DFT results

r2SCAN+rVV10 run on Bi₅La₉O₅ in P4/n finished: states at Fermi level with spin-orbit coupling = 0.35 per eV per atom
DFT (r2SCAN) run on Ca2LaAu6 in P6/mmm finished: states at Fermi level with spin-orbit coupling = 0.56 per eV per atom
DFT (r2SCAN) run on Mo₂W₅Ta in Pbam finished: states at Fermi level with spin-orbit coupling = 0.38 per eV per atom
DFT (r2SCAN) run on Ta3NbW in C2/m finished: states at Fermi level with spin-orbit coupling = 1.10 per eV per atom, cohesive energy with spin-orbit coupling = 7.33 eV/atom
DFT (r2SCAN) run on SnAl₄Au₃Ca₂ in P4̄m2 finished: states at Fermi level with spin-orbit coupling = 0.38 per eV per atom
DFT (r2SCAN) run on Ni₃Te₄ in C2/m finished: states at Fermi level with spin-orbit coupling = 0.54 per eV per atom
DFT (r2SCAN) run on Mg2Pt3Sn2 in R3m finished: states at Fermi level with spin-orbit coupling = 0.39 per eV per atom
r2SCAN+rVV10 run on AuGeTe in Pmn2₁ finished: states at Fermi level with spin-orbit coupling = 0.31 per eV per atom
DFT (r2SCAN) run on Ba2CaPaO6 in P21/c finished: states at Fermi level with spin-orbit coupling = 0.62 per eV per atom
r2SCAN+rVV10 run on ZrTaS4 in P2/m finished: states at Fermi level with spin-orbit coupling = 0.36 per eV per atom, cohesive energy with spin-orbit coupling = 5.79 eV/atom
DFT (r2SCAN) run on Au₄YLa in C2/m finished: states at Fermi level with spin-orbit coupling = 0.45 per eV per atom
DFT (r2SCAN) run on HfMnAl in Amm2 finished: states at Fermi level with spin-orbit coupling = 0.61 per eV per atom, cohesive energy with spin-orbit coupling = 4.67 eV/atom